First-principles data

When Bi on Y's site in cubic Y2O3 (Ia-3) (on the Y site with 6 O neighbours at a mean 2.28 Å, net spin 0 μB at charge +2 and 1 μB at charge +1) is calculated with HISS (remark: one charge is never the lowest (negative U); this method missed its lab check), the (+2/+1) double donor level above the valence band is 2.59 eV and the (+2/+1) double donor level below the conduction band is 3.83 eV. When an O atom (neighbours Zn at 1.98 Å (which has 5 O), In at 2.07 Å (6 O), In at 2.08 Å (4 O); 2.6 Å from the defect) at an O vacancy with one H 3.4 Å away (charge 0; as H on metal; the missing O was bonded to 3 In and 1 Zn; the metals nearest to the vacant site are Ga at 1.7 Å, In at 1.8 Å, In at 2.3 Å, Zn at 2.9 Å and In at 3.6 Å) in amorphous In-Ga-Zn oxide (In:Ga:Zn = 2:1:1) is calculated with LAK on r2SCAN geometries (remark: a learned potential made the glass; this form is never the stable one in HSE06), the s-orbital spin population in the atom's PAW sphere is 0.006 electrons and the on-site p spin magnetisation within the PAW radius is 0.063 electrons.